First-principles data

* CsKTl2Se4 (I4): r²SCAN conduction-band effective mass 0.38 m0
* InGaAl3Sb5 (R3m), -1.5% biaxial strain in the (0001) plane: PBEsol (remark: doubtful: the gap is so narrow that the bands may be inverted) conduction-band effective mass 0.05 m0
* SnAsSe (Pnna): LDA (remark: doubtful) conduction-band effective mass 0.35 m0
* C22H2F10O2S3 (P-1, triclinic): HISS (remark: doubtful) conduction-band effective mass 8.90 m0